Calculated properties

MACE-MPA-0 (machine-learned potential) run on YNb3Fe8 (space group P3m1), neutral Nb-on-Fe antisite (next to 6 Fe, 4 Nb and 2 Y), 36-atom cell, from the pure elements finished: E_f = 0.80 eV
optPBE-vdW run on Ru₂BiO₆ (space group P3̄1m), neutral vacancy on the O sublattice, 27-atom cell, chemical potentials of the pure elements (remark: doubtful: it includes the strain energy of another functional's geometry) finished: E_f = 2.94 eV
PBEsol run on Au₅GaSn₄ (space group P1), neutral antisite Sn on the Au sublattice (site 5 of 5), 30-atom cell, chemical potentials of the pure elements finished: E_f = 0.61 eV
PBEsol run on Fe₂CoNi₃ (space group Cmmm), neutral vacancy on the Co sublattice, 36-atom cell, chemical potentials of the pure elements finished: E_f = 1.86 eV
PBEsol run on Lu₂TaNbO₈ (space group P2), neutral vacancy on the Lu sublattice (site 2 of 2), 24-atom cell, chemical potentials of the pure elements finished: E_f = 14.38 eV
PET-MAD-S 1.6 (machine-learned potential) run on HfWRuC (space group P-6m2), neutral W interstitial, 32-atom cell, from the pure elements finished: E_f = 1.84 eV
PBEsol run on Y₂ZnAl₃ (space group Fmmm), neutral vacancy on the Y sublattice (next to 8 Al, 2 Y and 4 Zn), 36-atom cell, chemical potentials of the pure elements (remark: doubtful) finished: E_f = 3.21 eV
r²SCAN+rVV10 run on Ba₃CaIr₂O₉ (space group P3̄m1), neutral vacancy on the Ba sublattice (site 2 of 2), 30-atom cell, chemical potentials of the pure elements (remark: doubtful: it includes the strain energy of another functional's geometry) finished: E_f = 7.75 eV
r²SCAN+D4 run on Yb2CdS4 (space group I41/amd), neutral Cd-on-S antisite, 28-atom cell, from the pure elements (remark: doubtful: it includes the strain energy of another functional's geometry) finished: E_f = 1.07 eV
SevenNet-l3i5 (machine-learned potential) run on CaLa₂Te₃ (space group P3̄m1), neutral La interstitial, 24-atom cell, chemical potentials of the pure elements finished: E_f = 2.58 eV
PET-OMat-S+D3(BJ) (machine-learned potential) run on AuAlS₂ (space group P4₂/m), neutral vacancy on the Al sublattice, 32-atom cell, chemical potentials of the pure elements finished: E_f = 5.47 eV
PET-OMAD-S (machine-learned potential) run on HfZrCu2Sn4 (space group P4mm), neutral Cu interstitial, 32-atom cell, from the pure elements finished: E_f = 0.99 eV